Q: What does DFT-r2SCAN give for a (101)-oriented surface of ScTi2Ga4 [I4/mmm] (slab thickness = 8.3 Å)?
A: The work function is 4.5 eV.

Task: estimate the WC result for Ti5AlPb2 [I4/mcm].
Answer: D(E) averaged from about 0.4 eV below to about 0.4 eV above E_F 1.161 states/eV per atom

Task: estimate the BEEF-vdW result for a (010)-oriented surface of Ca2NiCuSn4 [Amm2] (slab thickness = 10.9 Å) (remark: doubtful: it includes the strain energy of another functional's geometry).
Answer: surface formation energy 0.6 J/m^2

Q: What does optB86b-vdW give for a (100)-oriented surface of CaMgGe [Pnma] (slab thickness = 18.5 Å)?
A: The valence band maximum below the vacuum level is 2.4 eV.

Task: estimate the PBEsol+DMFT result for neutral antisite Pt on the S sublattice (next to 3 Mn) in Mn3PtS8 [R-3m] (calculated in a cell of 24 atoms).
Answer: largest local d moment surviving at long times in the paramagnet 3.269 Bohr magnetons and largest instantaneous d-shell moment m_inst 3.492 Bohr magnetons

Task: estimate the DFT (LDA) result for a neutral P vacancy (site 4 of 8) in In6GaAlP8 [R3m] (48-atom simulation cell, with respect to the elemental phases) (remark: doubtful: it includes the strain energy of another functional's geometry).
Answer: ΔE_f 3.8 eV

Task: estimate the DFT-r2SCAN result for a (110) film of MnAu2Zn (about 9 Å thick, with Pt for the outermost Au).
Answer: computed E_gap 0.0 eV

Task: estimate the DFT-PBEsol result for a (001)-oriented surface of ScPtAl [Pnma] (slab thickness = 3.8 Å).
Answer: computed E_gap 0.0 eV

Q: What does DFT (LDA) give for the (010) surface of La3NiSi3 [Imm2] (8.7 Å film) (remark: doubtful: it includes the strain energy of another functional's geometry)?
A: The surface formation energy is 1.5 J/m^2.

Task: estimate the MS-PBEl result for a (110)-oriented surface of SrCaSi [F-43m] (slab thickness = 12.9 Å).
Answer: electron affinity (EA) 2.5 eV

Task: estimate the SevenNet-0 (machine-learned potential) result for a (110)-oriented surface of CoPtCu [P4mm] (slab thickness = 7.6 Å).
Answer: surface formation energy 1.8 J/m^2

Q: What does MGGAC give for Ba4Pd4Li3AgZn4 [R3m]?
A: The D(E) averaged from about 0.4 eV below to about 0.4 eV above E_F is 0.530 states/eV per atom.